Computed values

YBi(PO4)2 (No. 119), (310) slab by r²SCAN → surface energy 0.8 J/m²
SrCaZn2 (No. 26) by r2SCAN with the coupling to phonons → Sommerfeld constant from r2SCAN with any spin-orbit coupling correction included 9.25 mJ/(mol K²)
TiPd2Al3 (No. 123), (102) slab by r²SCAN → surface energy 1.7 J/m²
1T-tin diselenide, temperature: 900, bands: hse06, doping: 19 by Boltzmann transport in two models of scattering (r2SCAN's bands fitted to HSE06's, with spin-orbit coupling) → dual-sign Seebeck coefficient at 900 K -25 μV K⁻¹
distorted infinite-layer CaFeO2 by Boltzmann equation in r2SCAN+U → coherence fraction κ_C/κ_L at 300 K (r2SCAN+U, BTE) 4.77 %, mean relative phonon linewidth at 300 K (r2SCAN+U) 2.5 %
TmMn2 (P63/mmc) by r2SCAN, with independent particles → film k at 193 nm 1.57, film refractive index at 193 nm 1.34, thickness for OD 3 at 193 nm 70 nm
dizirconium silicide (No. 140) by r²SCAN → G 96 GPa, Young's modulus 232 GPa
Na2LiAlF6 (P21/c) by HSE → computed bandgap energy 10.1 eV